Crystal & Case & Theory & Remark & Solution energy (taking up bixbyite Sc2O3 and giving off monoclinic HfO2) [eV per Sc] \\
\hline
a free-standing (001) film of 6 cation layers cut from polar orthorhombic (Pca21) HfO2 & polar axis c, 1×2 cell, with 2 × (OH⁻ added on the positive face and H⁺ added on the negative face), doped with 2 Sc for Hf and 1 O vacancy per 52 Å² cell, dopants in the middle layers & PBEsol on r2SCAN+rVV10 geometries & not checked against measurements & 0.029 \\